TiGeTe (P4/nmm) / r2SCAN+rVV10 / density: 6.62 g/cm^3 / energy above the convex hull of competing phases: -2 meV per atom / atomization energy per atom: 4.47 eV per atom / electronic DOS g(EF): 0.25 per eV per atom
Y₄Ba₃O₉ (P6₃22) / r2SCAN / density: 5.55 g/cm^3 / energy above the convex hull of competing phases: 46 meV per atom / atomization energy per atom: 6.45 eV per atom
NaSbSeS (Cc) / r2SCAN+rVV10 / density: 4.05 g/cm^3 / atomization energy per atom: 3.18 eV per atom
NaCa2Lu2AsSe2S2 (C2/m) / r2SCAN+rVV10 / density: 5.36 g/cm^3 / energy above the convex hull of competing phases: 70 meV per atom / atomization energy per atom: 4.99 eV per atom